Within r2SCAN+D3(BJ)-ATM, SrNb2O6 (C2/m) (remark: doubtful) is found to have a hole eff. mass (directional harmonic avg.) of 1.349 mₑ. Within HSE06, Pt8Ag (I4/mmm) is found to have a theoretical band gap Eg of 0.00 eV. MgCdS2 (I41/amd) was studied in LDA (remark: doubtful: it includes the strain energy of another functional's geometry), where its E_form equals -1.15 eV per atom. Ag2SnTeO6 (R3) was studied in TASK, where its theoretical band gap Eg equals 1.47 eV. Within HISS, Rb2TeO3 (P321) is found to have a theoretical Eg^dir of 5.509 eV. Within HSE06, TlCu2InCl6 (R-3) (pressurized to 2 GPa) is found to have a lowest optical-branch frequency at the BZ center (negative for an imaginary mode) of 38.13 cm^-1. Within LDA, PbMgSe2 (R3m) is found to have an E_form of -0.73 eV per atom. Within r2SCAN, Mg2Cd3SSe4 (Imm2) is found to have a V/N of 27.1 A^3/atom. Within PBEsol, Ga4PAsSb2 (P-4m2) is found to have an E_form of -0.18 eV per atom. Within r2SCAN, Hf4Si2CN (P-3m1) is found to have a density ρ of 10.94 g/cm^3, an average distance from each atom to its closest neighbor of 2.389 Å, a cell length a of 3.238 Å, a lattice parameter c of 13.30 Å and a ⟨d⟩ from the Hf site to its 3 NNs of 2.261 Å. Ti2GaN (R-3m) was studied in rev-vdW-DF2, where its V/N equals 13.0 A^3/atom. AlAsO4 (Cmmm) was studied in LDA, where its hole eff. mass (directional harmonic avg.) equals 1.255 mₑ, its GH equals 147.7 GPa, its Young's modulus E in the Hill approximation equals 363.8 GPa, its VRH Poisson's ratio equals 0.231 and its polycrystalline longitudinal sound velocity equals 9.036 km/s. K3Ta2NbO9 (P-3m1) was studied in BLYP, where its theoretical Eg^dir equals 2.057 eV. Ca2CuNiIn4 (Amm2) was studied in optB88-vdW, where its electronic DOS in a window of about ±0.2 eV centered on the Fermi energy equals 0.413 states/eV per atom. Within r2SCAN, Fe9Ge (C2/m) (pressurized to 20 GPa) is found to have a cell length a of 11.82 Å, a unit cell dimension b of 3.926 Å, a lattice parameter c of 4.828 Å, a density ρ of 8.859 g/cm^3, an average distance from each atom to its closest neighbor of 2.394 Å and a min. Fe–1NN distance of 2.374 Å. In experiments on Fe0.9Ge0.1 (α solid solution, Im-3m) at ambient pressure, the density is 7.97 g/cm³ (heat treated at 1000 C). SrCd2Si2 (I4/mmm) was studied in r2SCAN, where its basal-plane ρe-ph at 300 K equals 32.75 μΩ-cm, its c-axis ρe-ph at 300 K equals 44.65 μΩ-cm, its total EPC strength λ equals 0.367 and its electron mean free path λ (300 K) equals 9.422 nm.